Computed values

- scandium rhodium cobalt carbide ScRh2CoC (P4/mmm, no. 123), Fe atom occupying a Co lattice site (FeCo), 1 of 6 replaced: PBEsol lattice parameter a 4.058 Å, cell parameter along the c axis 3.761 Å, average of the 2 shortest interatomic distances from the doping site 1.876 Å, ΔV_atom/V_atom 0.066 %
- Ti5SiCN3 (Imm2, no. 44): PBEsol aggregate shear-wave velocity V_S 4.816 km/s, Debye temperature from elastic constants 725.2 K
- WCrB (Immm): PBEsol E_form -0.35 eV per atom
- RuCu3Al8 intermetallic (Pm-3m, no. 221), Zn atom occupying a Cu lattice site (ZnCu), 1 of 6 replaced: r2SCAN+SOC ΔE_sub 0.42 eV
- γ-Nb4N3 (I4/mmm, no. 139), Ta atom occupying a Nb lattice site (TaNb) (5-fold site), 1 of 20 replaced: r2SCAN+SOC electronic DOS in a window of about ±0.4 eV centered on the Fermi energy 0.374 states/eV per atom
- GeCr2VS6 (R3, no. 146): PBEsol electronic DOS in a window of about ±0.4 eV centered on the Fermi energy 0.421 states/eV per atom, spin polarisation of the electronic states near the Fermi level 57.46 %, highest spin magnetic moment among all atomic sites 2.579 μ_B
- tantalum vanadium oxide Ta2VO6 (Cm, no. 8): PBEsol highest spin magnetic moment among all atomic sites 2.098 μ_B
- Li2PtAl intermetallic (F-43m, no. 216), (110) surface plane, 8.5 Å thick: r2SCAN electronic DOS in a window of about ±0.2 eV centered on the Fermi energy 0.333 states/eV per atom
- MnFeIr4Ga8 intermetallic (C2/m, no. 12): HISS electronic DOS in a window of about ±0.4 eV centered on the Fermi energy 0.213 states/eV per atom, spin polarisation of the electronic states near the Fermi level -24.49 %, highest spin magnetic moment among all atomic sites 4.110 μ_B
- MgHgTe2 (Pmn21): r2SCAN lattice parameter a 4.623 Å, unit-cell edge length b 9.185 Å, cell parameter along the c axis 6.520 Å
- distrontium silicate (Fddd, no. 70), (001) surface plane, 9.7 Å thick: r2SCAN+D4 electron affinity (EA) 1.94 eV
- MgNbCo2 intermetallic (Fm-3m, no. 225), (110) surface plane, 10.6 Å thick: HISS electronic DOS in a window of about ±0.2 eV centered on the Fermi energy 0.378 states/eV per atom, spin polarisation of the electronic states near the Fermi level 8.06 %, highest spin magnetic moment among all atomic sites 1.769 μ_B
- Ta2S, V substituting for Ta (13-fold site) in a sheet, 25% V: LDA (remark: doubtful) total spin moment per cell 0.103 μ_B, highest spin magnetic moment among all atomic sites 0.083 μ_B
- Pd4Ag3 (I4/mmm), (001) surface, 14.0 Å film: rev-vdW-DF2 electronic DOS in a window of about ±0.2 eV centered on the Fermi energy 0.958 states/eV per atom
- silver lanthanum gallium oxide Ag3LaGa2O6 (C2/m, no. 12): r2SCAN volume 14.0 Å³ per atom
- Sr3Ga4 (Immm), (010) surface, 7.1 Å film: PBEsol WF 3.17 eV